DFT results

According to r2SCAN, an O atom (bonded to 2 Ga and 1 Zn; 2.28 Å from the defect) at an O vacancy with one H 2.2 Å away (charge -1; as H on metal; the missing O was bonded to 1 Ga and 3 Zn; the metals nearest to the vacant site are Zn at 1.5 Å, Zn at 1.9 Å, Zn at 2.1 Å, Ga at 2.3 Å and Ga at 3.4 Å) in amorphous gallium zinc oxide with an atomic Ga:Zn ratio of 1:1 (remark: not checked against measurements; a learned potential made the glass; the structure isn't a minimum in HSE06; metals trap two of the electrons; without the cell's charged background, about 0.2 eV higher per unit of positive charge; with the core hole its sign may differ) has an initial-state O 1s binding-energy shift (relative to its element's mean in the defect-free film) of 0.10 eV and an initial-state O 1s binding-energy shift (relative to the same atom without the defect) of 0.63 eV.
At the r2SCAN level, an O atom (bonded to 2 In and 1 Zn; 2.88 Å from the defect) at an O vacancy holding one H (charge +1; as H on metal; the missing O was bonded to 2 In and 1 Ga; nearest metals Ga at 1.7 Å, In at 2.2 Å, In at 2.3 Å, Ga at 3.0 Å and Zn at 3.1 Å) in amorphous InGaZnO$_{4}$ with a low mass density of 4.75 g cm⁻³ (remark: not checked against measurements; a learned potential made the glass; without the cell's charged background, about 0.2 eV higher per unit of positive charge; with the core hole its sign may differ) shows an initial-state O 1s binding-energy shift (relative to its element's mean in the defect-free film) of -0.16 eV and an initial-state O 1s binding-energy shift (relative to the same atom without the defect) of 0.42 eV.
According to r2SCAN, an O atom (bonded to 1 In and 2 Ga; 2.96 Å from the defect) at interstitial H (charge +1; as a hydroxyl; nearest metals Ga at 2.2 Å, Zn at 2.4 Å, Ga at 2.7 Å, In at 2.8 Å and In at 2.9 Å) in amorphous In-Ga-Zn-O (In:Ga:Zn = 1:4:1) (remark: not checked against measurements; a learned potential made the glass; without the cell's charged background, about 0.2 eV higher per unit of positive charge; with the core hole its sign may differ) has an initial-state O 1s binding-energy shift (relative to its element's mean in the defect-free film) of 0.22 eV and an initial-state O 1s binding-energy shift (relative to the same atom without the defect) of 0.19 eV.
According to r2SCAN, an O atom (neighbours Zn at 1.94 Å (which has 3 O), Zn at 1.97 Å (3 O), Zn at 2.01 Å (4 O), Zn at 2.06 Å (4 O); 3.24 Å from the defect) at an O vacancy (charge 0; the missing O was bonded to 2 In and 2 Zn; nearest metals In at 1.3 Å, Zn at 2.1 Å, In at 2.4 Å, Zn at 3.1 Å and Zn at 3.1 Å) in amorphous In-Ga-Zn oxide (In:Ga:Zn = 2:1:3) (remark: not checked against measurements; a learned potential made the glass; with the core hole its sign may differ) has an initial-state O 1s binding-energy shift (relative to its element's mean in the defect-free film) of 0.56 eV and an initial-state O 1s binding-energy shift (relative to the same atom without the defect) of 0.22 eV.
According to r2SCAN, an O atom (bonded to 3 In; 2.28 Å from the defect) at an O vacancy (charge +2; the missing O was bonded to 3 In; nearest metals In at 1.9 Å, In at 2.1 Å, In at 3.0 Å, In at 3.6 Å and In at 3.7 Å) in amorphous indium zinc oxide with an atomic In:Zn ratio of 5:1 (remark: not checked against measurements; a learned potential made the glass; includes a lasting rearrangement of the glass; without the cell's charged background, about 0.2 eV higher per unit of positive charge; with the core hole its sign may differ) has an initial-state O 1s binding-energy shift (relative to its element's mean in the defect-free film) of -0.09 eV and an initial-state O 1s binding-energy shift (relative to the same atom without the defect) of 0.31 eV.
At the r2SCAN level, an O atom (bonded to 4 Zn; 3.34 Å from the defect) at an O vacancy (charge +2; the missing O was bonded to 3 In and 1 Zn; nearest metals Zn at 2.1 Å, In at 2.4 Å, In at 2.5 Å, In at 3.0 Å and Zn at 3.7 Å) in amorphous indium zinc oxide with an atomic In:Zn ratio of 2:1 (remark: not checked against measurements; a learned potential made the glass; includes a lasting rearrangement of the glass; without the cell's charged background, about 0.2 eV higher per unit of positive charge; with the core hole its sign may differ) shows an initial-state O 1s binding-energy shift (relative to its element's mean in the defect-free film) of 0.57 eV and an initial-state O 1s binding-energy shift (relative to the same atom without the defect) of 0.16 eV.
At the r2SCAN level, an O atom (bonded to 1 In and 3 Ga; 3.69 Å from the defect) at an O vacancy (charge +2; the missing O was bonded to 1 In and 2 Ga; nearest metals Ga at 2.1 Å, In at 2.2 Å, Ga at 2.6 Å, Ga at 2.8 Å and In at 3.6 Å) in amorphous indium gallium oxide with an atomic In:Ga ratio of 2:1 (remark: not checked against measurements; a learned potential made the glass; includes a lasting rearrangement of the glass; without the cell's charged background, about 0.2 eV higher per unit of positive charge; with the core hole its sign may differ) shows an initial-state O 1s binding-energy shift (relative to its element's mean in the defect-free film) of -0.38 eV and an initial-state O 1s binding-energy shift (relative to the same atom without the defect) of -0.38 eV.
According to r2SCAN, an O atom (bonded to 1 In and 3 Zn; 2.98 Å from the defect) at interstitial H (charge -1; as a hydroxyl; nearest metals Zn at 2.4 Å, Zn at 2.4 Å, Zn at 2.7 Å, Zn at 2.8 Å and Zn at 2.9 Å) in amorphous indium zinc oxide with an atomic In:Zn ratio of 1:3 (remark: not checked against measurements; a learned potential made the glass; it may ionize in a larger cell; metals trap two of the electrons, and in HSE06 such forms are almost never as stable as charge +1; includes a lasting rearrangement of the glass; without the cell's charged background, about 0.2 eV higher per unit of positive charge; with the core hole its sign may differ) has an initial-state O 1s binding-energy shift (relative to its element's mean in the defect-free film) of 0.08 eV and an initial-state O 1s binding-energy shift (relative to the same atom without the defect) of -0.39 eV.
At the r2SCAN level, an O atom (bonded to 3 Ga; 3.44 Å from the defect) at an O vacancy (charge +2; the missing O was bonded to 2 Ga and 1 Zn; nearest metals Ga at 1.8 Å, Zn at 2.4 Å, Ga at 2.5 Å, Ga at 3.2 Å and Ga at 3.5 Å) in amorphous gallium zinc oxide with an atomic Ga:Zn ratio of 5:1 (remark: not checked against measurements; a learned potential made the glass; without the cell's charged background, about 0.2 eV higher per unit of positive charge; with the core hole its sign may differ) shows an initial-state O 1s binding-energy shift (relative to its element's mean in the defect-free film) of 0.28 eV and an initial-state O 1s binding-energy shift (relative to the same atom without the defect) of -0.02 eV.
According to r2SCAN, an O atom (bonded to 2 Ga and 1 Zn; 3.63 Å from the defect) at interstitial H (charge -1; as a hydroxyl; nearest metals Zn at 2.4 Å, Ga at 2.4 Å, Ga at 2.5 Å, Ga at 2.7 Å and In at 2.9 Å) in amorphous In-Ga-Zn-O (In:Ga:Zn = 3:2:1) (remark: not checked against measurements; a learned potential made the glass; metals trap two of the electrons, and in HSE06 such forms are almost never as stable as charge +1; includes a lasting rearrangement of the glass; without the cell's charged background, about 0.2 eV higher per unit of positive charge; with the core hole its sign may differ) has an initial-state O 1s binding-energy shift (relative to its element's mean in the defect-free film) of -0.03 eV and an initial-state O 1s binding-energy shift (relative to the same atom without the defect) of -0.33 eV.
According to r2SCAN, an O atom (bonded to 2 In and 1 Zn; 3.40 Å from the defect) at an O vacancy (charge +2; the missing O was bonded to 2 In and 1 Ga; nearest metals Ga at 2.4 Å, In at 2.4 Å, In at 2.4 Å, Zn at 3.0 Å and In at 3.6 Å) in amorphous In-Ga-Zn-O (In:Ga:Zn = 1:2:1) (remark: not checked against measurements; a learned potential made the glass; without the cell's charged background, about 0.2 eV higher per unit of positive charge; with the core hole its sign may differ) has an initial-state O 1s binding-energy shift (relative to its element's mean in the defect-free film) of -0.13 eV and an initial-state O 1s binding-energy shift (relative to the same atom without the defect) of 0.46 eV.
At the r2SCAN level, an O atom (bonded to 1 In and 3 Zn; 2.96 Å from the defect) at an O vacancy with one H 2.6 Å away (charge -1; as H on metal; the missing O was bonded to 2 In and 1 Zn; the metals nearest to the vacant site are Zn at 1.7 Å, In at 1.7 Å, In at 1.9 Å, In at 3.2 Å and Zn at 3.7 Å) in amorphous indium zinc oxide with an atomic In:Zn ratio of 1:2 (remark: not checked against measurements; a learned potential made the glass; metals trap two of the electrons, and in HSE06 such forms are almost never as stable as charge +1; without the cell's charged background, about 0.2 eV higher per unit of positive charge; with the core hole its sign may differ) shows an initial-state O 1s binding-energy shift (relative to its element's mean in the defect-free film) of -0.47 eV and an initial-state O 1s binding-energy shift (relative to the same atom without the defect) of 0.04 eV.